Computed values

one S atom in Ta(110) (substitutional site, top surface layer), S does not stay on-site when relaxed; rev-vdW-DF2; vertical position of S above the clean surface's outermost atoms 0.65 Å; off-center displacement of S 1.33 Å; minimum S–Ta interatomic distance 2.48 Å; partial charge on S from Bader analysis -1.10 e; maximum atomic displacement d_max in the host 0.28 Å